Computed values

compound & method & remark & result \\
\hline
Mn diffusion along the fcc Cu Σ3[1-10](111) STGB & RPBE & the same calculation in r2SCAN missed its lab check & activation energy for diffusion along [1-10] (including any defect formation energy) 1.62 eV; activation energy for diffusion along [11-2] (including any defect formation energy) 1.62 eV; activation energy difference relative to bulk diffusion, along the easiest direction -0.02 eV; effective boundary activation energy with segregation, Q_gb + E_seg, minus the bulk activation energy (lowest-Q direction) -0.01 eV \\
C diffusion along the symmetric tilt grain boundary of hcp Ru with boundary plane (10-12) and tilt axis [1-210] & DFT-PBEsol & the same calculation in r2SCAN missed its lab check & activation energy for diffusion along [1-210] (including any defect formation energy) 0.91 eV; activation energy for diffusion along [10-1-1] (including any defect formation energy) 2.25 eV; activation energy difference relative to bulk diffusion, along the easiest direction -0.67 eV; effective boundary activation energy with segregation, Q_gb + E_seg, minus the bulk activation energy (lowest-Q direction) -1.50 eV \\
Ge solute diffusion along the fcc-Al Σ7 (321)/[-111] symmetric tilt GB & DFT-r2SCAN & this method missed its lab check & activation energy for diffusion along [-111] (including any defect formation energy) 0.86 eV; activation energy for diffusion along [1-45] (including any defect formation energy) 0.86 eV; activation energy difference relative to bulk diffusion, along the easiest direction -0.50 eV; effective boundary activation energy with segregation, Q_gb + E_seg, minus the bulk activation energy (lowest-Q direction) -0.90 eV \\
N diffusion along the fcc Rh Σ3[1-10](111) STGB & DFT-r2SCAN & this method missed its lab check & activation energy for diffusion along [1-10] (including any defect formation energy) 1.07 eV; activation energy for diffusion along [11-2] (including any defect formation energy) 1.07 eV; activation energy difference relative to bulk diffusion, along the easiest direction -0.17 eV; effective boundary activation energy with segregation, Q_gb + E_seg, minus the bulk activation energy (lowest-Q direction) -0.17 eV \\